Simulation summary

Calculations on gaseous AlH2(iBu) (name: dihydrido(isobutyl)aluminium) with binary-encounter-Bethe (BEB) theory on G0W0 levels//ωB97X-D3(BJ) (remark: this method missed its lab check) yield a peak total electron-impact ionization cross section of 16.0 Å².

With r²SCAN+rVV10, we obtain for an N atom (bonded to 2 C and Hf, and to Al of the surface; one of 3 alike) of intact adsorbed Hf(NEtMe)4 on bare AlN(10$\bar{1}$0) surface (0.59 nm⁻² coverage) (remark: partly dissociated, with a bond stretched by over 18%; at best metastable, as a reacted form is lower) a shortest bond length N-C of 1.47 Å, a longest bond length N-C of 1.48 Å, a bond length N-Hf of 2.53 Å, a bond length N-Al (to the surface) of 1.92 Å and a height above the adsorbate-free surface's top heavy atom of 1.9 Å.